Calculated properties

gallium(III) arsenide (GaAs) (space group F$\bar{4}$3m, no. 216), C_As at the Ga core of the vacancy-type Frank partial, Burgers vector 1/3⟨111⟩, line along ⟨110⟩, fault plane (111), lowest core structure found, one defect per 16.0 Å of line; DFT (r2SCAN); nearest-neighbor distance of C at the dislocation core, charge state -1: 1.97 angstrom; q_Löwdin(C) at the dislocation core, defect charge q = -1: -0.77 e; core-centre distance of the minimum-energy site, charge -1: 3.5 angstrom; excess Voronoi cell volume in the defect-free core at its preferred segregation site (charge state -1): -1.0 %